Computed values

- Si dangling bond with mixed Ge/O/Si backbonding near the interface of a HfO2/SiO2 stack on Si0.75Ge0.25(001) pseudomorphic to Si, 0.6 Å into the Si0.75Ge0.25 from interface 1, the upper (001) face of Si0.75Ge0.25 against SiO2, total charge 0, reaction: Si• + H2O → Si-OH + H: r2SCAN meta-GGA (remark: one path at one site in one model; the released atom ends up bonded, not free; an end point may not be fully relaxed; the path dips below its start; the products have a lower arrangement; only H's modes are counted; not checked against measurements) zero-point energy contribution to the forward reaction barrier for hydrogen (¹H) -0.219 eV, zero-point energy correction to the forward activation energy, with deuterium -0.155 eV, ZPVE correction to the reverse reaction barrier with H -0.057 eV, zero-point energy correction to the reverse barrier for deuterium -0.041 eV, ΔZPE of reaction for H -0.162 eV, reaction ZPE change, products minus reactants, with D -0.114 eV